First-principles data

## gaseous MnCp(CO)(SMe2)⁻, quartet, in loosely held pieces, anion of: carbonyl(cyclopentadienyl)(dimethyl sulfide)manganese
ωB97X-D3(BJ) results
remark: a ground state's spin is unsure
E_ZPE: 4.552 eV

## otherwise unpassivated Ge(001)-(2×1), reaction BCl2* → BCl* + Cl* (decomposition of an adsorbed fragment; the group's Cl moves to a surface Ge atom that is three or more bonds from its site, and its B atom bonds to a surface Ge atom that is bonded to its site) at neighbouring atoms of two dimers in one row (Ge-BCl2 and Ge-Cl), 2.56 nm² simulation cell
HSE06-D3(BJ)//r2SCAN+rVV10 results
remark: not checked against measurements; other bonds change too
reaction energy ΔE: 0.30 eV

## gaseous SiFClBr, name: bromochlorofluorosilyl radical
binary-encounter-Bethe (BEB) theory on G0W0 levels//ωB97X-D3(BJ) results
remark: not checked against measurements
Maxwellian EII rate coefficient at kT_e = 2 eV: 2.4e-16 m³/s
Maxwellian EII rate coefficient at kT_e = 3 eV: 2.1e-15 m³/s
Maxwellian EII rate coefficient at kT_e = 5 eV: 1.5e-14 m³/s
Maxwellian EII rate coefficient at kT_e = 10 eV: 7.7e-14 m³/s

## Si (elemental silicon) [No. 227], Ni_Si at the 90° Shockley partial, Burgers vector 1/6⟨112⟩, line along ⟨110⟩, glide plane (111), core structure: glide set, with the single-period reconstruction, one defect per 15.4 Å of line
HSE06 on r2SCAN geometries results
remark: not checked against measurements
stable q (core site, E_F − E_V = E_g/2): 0.00 e
ground-state charge of the defect in bulk material away from the dislocation, E_F at the middle of the band gap: -1 e
0/-1 charge-state transition energy at the dislocation core, referenced to the bulk valence band edge: 0.72 eV
ε(+1/0) − E_VBM in the bulk: 0.12 eV
ε(0/-1) − E_VBM in the bulk: 0.57 eV
ε(-1/-2) − E_VBM in the bulk: 1.09 eV

## α-cristobalite SiO2(101) with a single-silanol density of 4.9 nm⁻², band of the rock of CH3 bonded to Si (mixed with the antisymmetric Si-C stretch of CH3 bonded to Si; the 2nd highest in wavenumber of 3 such; 2 modes per cell) at the reacting site before the step O-SiMe3* + HfCl4 → O-HfCl3* + SiMe3Cl (earlier: SiMe3(NMe2) binds at O-H and loses NMe2 as HNMe2), slab model with a cell area of 1.6 nm²
r2SCAN+rVV10 results
remark: not checked against measurements
absolute IR intensity A per cell (E-field perpendicular to the surface): 0.2 km/mol

## the gas-phase protolysis Mo(OH)2Cl2 + H2O → Mo(OH)3Cl + HCl
CCSD(T)//ωB97X-D3(BJ) results
remark: the same calculation in ωB97M-V missed its lab check on transition metals' reaction enthalpies
enthalpy change of the reaction at 298 K: 27.7 kJ/mol

## amorphous Ga-Zn oxide (Ga:Zn = 1:5), O atom (bonded to 4 Zn; 3.85 Å from the defect) at interstitial H (charge -1; as a hydroxyl; nearest metals Ga at 2.3 Å, Zn at 2.6 Å, Zn at 2.7 Å, Ga at 2.7 Å and Ga at 3.4 Å)
LAK on r2SCAN geometries results
remark: such values missed their lab check; a learned potential made the glass; metals trap two of the electrons, and in HSE06 such forms are almost never as stable as charge +1
¹⁷O NMR quadrupolar coupling parameter C_Q: -2.43 MHz

## w-aluminium nitride, complex formed by a N vacancy and a Zr dopant on an Al site, charge state 0, S = 1, approximately Cs symmetry
r2SCAN on HSE06 geometries results
total aluminum spin population: 0.74 electrons
total nitrogen spin population: 0.48 electrons
total zirconium spin population: 0.78 electrons